At the DD-RSH-CAM with spin-orbit coupling level, ZnAu₃O₄ (space group No. 166) shows a calculated bandgap of 2.01 eV.

At the r2SCAN+rVV10 level, RbYGeO₄ (space group No. 62) shows an atomic volume of 18.0 Å³ per atom.

According to r2SCAN+rVV10, the Mg₂SnTe₃(0001) surface (space group No. 194) has an ionisation energy of 4.04 eV.

According to DFT (PBEsol), CaYAlSi (space group No. 38) has a mean energy for a set of vacant lattice sites of 1.89 eV.

At the an optimally tuned hybrid (PBE-based, with a spin-orbit correction) level, ZnHfN2 (space group P3m1) shows a calculated lowest direct band gap minus fundamental band gap from the optimally tuned hybrid of 0.28 eV.

According to DFT (r2SCAN), Pb₄ZnBeSi₄O₁₄ (space group No. 81) has an atomic volume of 13.5 Å³ per atom.

At the hybrid DFT (HSE06) level, BaLu₂S₄ (space group No. 63) shows a calculated bandgap of 2.18 eV.

According to DFT (r2SCAN), CsGaTeS (space group No. 9) has a bulk modulus K of 13 GPa.

At the hybrid DFT (HSE06) level, calcite-type ZnCO₃ shows a calculated bandgap of 5.86 eV.

At the hybrid DFT (HSE06) level, Mg₁₂Zn₃ReTe₁₆ (space group No. 217) shows a calculated bandgap of 2.13 eV.

At the r2SCAN+U+rVV10 level, CuZr₂O₅ (space group No. 2) shows a formation energy from the elements of -3.02 eV/atom.

According to DFT (r2SCAN), the Pd₁₃Tl₃(111) surface (space group No. 38) has a r2SCAN molecular adsorption energy of H₂O of -0.42 eV.

According to r2SCAN+rVV10, LiHgZn₂AlS₅ (space group No. 1) has a calculated bandgap of 2.52 eV.

According to DFT (r2SCAN), the Rb₃W₂Si₂N₈(112) surface (space group No. 115) has an electron work function of 4.00 eV.

At the RPBE level, the Cr₂CoB₂(211) surface (space group No. 71) shows a RPBE molecular adsorption energy of N₂ of -0.42 eV.

At the DFT (r2SCAN) level, Ni₃Pt₂ (space group No. 99) shows an atomic volume of 12.7 Å³ per atom.

According to DFT (r2SCAN), UZrC₂ (space group No. 166) has a shear modulus of 118 GPa and an elastic modulus (E) of 287 GPa.

According to DFT (r2SCAN), the Zn₃TeS₂(010) surface (space group No. 9) has an E_vac − E_CBM (semilocal DFT) of 3.84 eV and a semilocal ionization energy of 5.81 eV.

According to DFT (r2SCAN), Y₅ZrGe₃Se₃ (space group No. 8) has an atomic volume of 24.2 Å³ per atom.

At the DFT (PBEsol) level, Ta₂ReB₂ (space group No. 59) shows a formation energy from the elements of -0.67 eV/atom.

According to DFT (r2SCAN), Cs27Ga11Te10 (space group P3) has a formation energy from the elements of -0.83 eV/atom.

According to hybrid DFT (HSE06), Cr₈PaSn₇GeAs₇O₄₈ (space group No. 35) (remark: the magnetic order is undecided) has a net magnetization of 0.08 μB/atom.

At the r2SCAN+U+rVV10 level, the Ba₁₆SrV₇I₄₈(101̄) surface (space group No. 2) shows a surface energy of 0.24 J/m^2.

According to DFT (r2SCAN), Hf3N4 (space group C2/m) has a formation energy from the elements of -1.90 eV/atom.